Calculated properties

According to SCAN+rVV10, an I atom occupying a Te lattice site (I_Te) in La₂AsTe (R3m, rhombohedral) (1 in 13) has an electronic density of states near the Fermi level (within about 0.4 eV) of 0.497 states/eV per atom.
According to LDA, the (0001) surface of CrAl3 (P63/mmc) (6.8 Å film) has a total magnetic moment per atom of 0.39 μB/atom.
At the TASK level, a (11-20) slab of KRhSe₂ (P-3m1, trigonal) (9.6 Å film) shows an ionisation energy of 3.33 eV.
According to r2SCAN, CrPd₃Cu₃ (P6₃/m, hexagonal) (remark: not the ground state) has a bulk modulus of 157 GPa.